DFT results

compound & theory & remark & result \\
\hline
lone Ti atom on a substrate-free pristine 1H-MoSe$_{2}$ single layer & r2SCAN+rVV10 & not checked against measurements; the saddle is unconfirmed; a trap on the path costs more to leave; the highest hop lies on one face, not in the crossing; assumes that the spin changes freely & penetration barrier through the sheet from the landing site 0.57 eV \\
single Ga atom on free-standing graphene with a six-atom vacancy (one ring removed) whose 6 edge atoms are each terminated by one F & r2SCAN+rVV10 & not checked against measurements; a trap on the path costs more to leave & penetration barrier through the sheet from the landing site 0.43 eV \\
one H atom on free-standing graphene with a six-atom hole (one ring) whose 6 rim atoms each carry one H & r2SCAN+rVV10 & r2SCAN+rVV10 missed the one such barrier measured; changing places with one of the sheet's atoms may be far easier; changing places with one of the sheet's atoms is probably far easier & penetration barrier through the sheet from the landing site 2.10 eV; saddle-point energy for passage through the sheet relative to the isolated atom 0.06 eV; E$_{TS}$ for penetration relative to ½ H$_{2}$ 2.39 eV; energy at the transition state for passing through, with respect to adsorption on the pristine sheet 0.91 eV \\
Nb single atom + V_S(top) + V_S(bottom), nearest pair, in free-standing 1T-HfS$_{2}$ monolayer & r2SCAN+rVV10 & not checked against measurements & penetration barrier through the sheet from the landing site 2.12 eV \\